Simulation summary

When K₇RbPd₄S₄Se₄ (P1) is calculated with PBEsol, the mixing enthalpy with respect to Cm Rb₂PdSSe and Cm K₂PdSSe is 1.145 meV per atom.